Calculated properties

With HSE06+rVV10 on r2SCAN+rVV10 geometries, we obtain for single Cd atom on freestanding 1H-phase MoTe₂ monolayer with two Te vacancies on opposite faces at nearest sites (remark: the same calculation in r2SCAN+rVV10 missed its lab check; at its deepest site the atom has taken the place of one Mo, which it pushed off) a depth of the deepest binding site below the free-atom energy (positive if bound) of 1.56 eV and a relative energy of the deepest site (zero: adatom on pristine sheet) of -1.28 eV.
Calculations on the Si-C pair (Si on Cu's site and interstitial C) in CuAl₂ (space group I4/mcm) (θ phase, supercell of 96 sites, pair separation 5.62 Å, no common host neighbour, C coordinated by 4 Al) with RPBE on rescaled r2SCAN geometries (remark: not checked against measurements; the lone Si has another site of nearly the same energy; may not be converged with the k-mesh) yield a binding energy Eb (positive values indicate an attractive interaction) of -0.016 eV.